## amorphous Ge27Sb11As9Se53
r2SCAN+D3 results
remark: a learned potential made the glass
ΔEf: -0.136 eV per atom

## amorphous Si–Al–Mg–O (18.8 at.% Si, 12 at.% Al, 6.8 at.% Mg and 62.4 at.% O)
DFT-r2SCAN results
remark: a learned potential made the glass
ΔEf: -2.973 eV per atom

## amorphous As21Ga14Se65
r2SCAN+D3 results
remark: a learned potential made the glass
ΔEf: -0.208 eV per atom

## amorphous SiAsSeS (atomic ratio Si:As:Se:S = 8:43:26.9:22.1)
r2SCAN+D3 results
remark: a learned potential made the glass
ΔEf: -0.128 eV per atom

## amorphous Si–Sc–Y–O (29.1 at.% Si, 3.4 at.% Sc, 1.7 at.% Y and 65.8 at.% O)
DFT-r2SCAN results
remark: a learned potential made the glass
ΔEf: -3.008 eV per atom

## amorphous Si42Y40La18 oxynitride with 22% N
DFT-r2SCAN results
remark: a learned potential made the glass
ΔEf: -2.976 eV per atom

## amorphous GeSiTeSe (atomic ratio Ge:Si:Te:Se = 28:15:22.8:34.2)
r2SCAN+D3 results
remark: a learned potential made the glass
ΔEf: -0.129 eV per atom

## amorphous Si–Al–Ti–O–N (22.8 at.% Si, 11.6 at.% Al, 1.8 at.% Ti, 58 at.% O and 5.7 at.% N)
DFT-r2SCAN results
remark: a learned potential made the glass
ΔEf: -2.760 eV per atom